- Li4MgCd2ZnTe4Br4 (Pmc21), (110) surface: r2SCAN E_surf 0.2 J m-2
- Ag2ZrO3 (C2/m, #12): HSE06 cell volume per atom 15 Å3/atom
- B2ONH (Pnma, #62): r2SCAN+rVV10 calculated electronic band gap 5.6 eV
- LaHI2 (P63/mmc, #194): r2SCAN+rVV10 formation enthalpy -1.5 eV/atom
- SrLaMnAlO6 (F-43m, #216): HSE06 calculated smallest direct gap 3.27 eV
- Pt3InSn5 (Imm2): BEEF-vdW cell volume per atom 24 Å3/atom
- Al(NH3)PO4 (P3): r2SCAN+D4 mass per unit volume 2.01 g/cm^3, decomposition energy ΔEd (compound minus competing phases) 30 meV/atom
- Mg8Cd7Zn16SnTe32 (P-42m, #111): HSEsol formation enthalpy -0.6 eV/atom
- TiNbN2 (C2/m, #12), (101) surface plane: r2SCAN E_surf 1.5 J m-2
- Y7Cu16O29(BO3) (P1, #1): HSE06 (remark: the magnetic order is undecided) maximum on-site magnetic moment 0.71 μB, magnetisation μ0M 0.00 T
- Mg4MnTaN6 (C2, #5), (10-1) surface plane: r2SCAN work function 4.5 eV
- Ca6Nb21C26 (Fm-3m, #225): r2SCAN (remark: the magnetic order is undecided) maximum on-site magnetic moment 0.03 μB, magnetisation μ0M 0.02 T, Fermi-level spin polarization magnitude 2 %
- KPb5GaO12 (C2/m, #12): r2SCAN+rVV10 net magnetization 0.0 μB/atom
- Ba5Fe5In2(SO4)12 (P-1, #2): r2SCAN+U calculated electronic band gap 2.8 eV
- beta-tin tetraborate: r2SCAN bulk modulus B 146 GPa
- hollandite titania, (100) surface plane, on: cation: r2SCAN+U ΔE_ads(H2O) at a metal/metalloid cation site -0.92 eV, ΔE_ads(NH3) at a metal/metalloid cation site -1.19 eV, adsorption energy difference (H2O minus NH3) at a metal or metalloid cation site 0.27 eV
- SrLa8Zr7N16 (P-1, #2): a learned potential, harmonic, on a structure that the potential relaxed and DFT didn't wavenumber of the lowest-lying q = 0 optical phonon computed with an ML potential (negative for an unstable mode) 112 cm⁻¹, highest zone-centre mode wavenumber from an ML force field neglecting LO/TO splitting 549 cm⁻¹, lowest phonon frequency at cell-doubling wavevectors from a machine-learning potential (negative if imaginary) 72 cm⁻¹, frequency of the most unstable phonon mode with a machine-learned interatomic potential (negative, or 0 if all modes are stable) 0 cm⁻¹, upper limit of the phonon spectrum predicted by an ML potential 549 cm⁻¹, average vibrational frequency calculated with a machine-learned force field 287 cm⁻¹
- CoPt2B2 (R-3m, #166): r2SCAN maximum on-site magnetic moment 1.19 μB, magnetisation μ0M 0.00 T, Fermi-level spin polarization magnitude 0.00 %, energy of the lowest non-ferromagnetic order relative to the ferromagnetic state -21 meV per magnetic atom
- Au8WTcSb6F48 (P-1, #2): r2SCAN+rVV10 calculated electronic band gap 0.4 eV
- andradite garnet Ca3Fe2Si3O12, neutral vacancy on the O sublattice (V_{O}): r2SCAN+U total magnetic moment change ΔM upon vacancy formation 2 μB
- ScTi2Tc4 (R-3m, #166), (10-17) surface plane: r2SCAN work function 4.5 eV
- Zn5HfV5BO21 (P1, #1): r2SCANh mass per unit volume 4.73 g/cm^3, decomposition energy ΔEd (compound minus competing phases) 54 meV/atom
- NaY2S3 (C2/m, #12): r2SCAN cell volume per atom 22 Å3/atom
- CsKCuPO4 (P212121, #19): r2SCAN formation enthalpy -2.0 eV/atom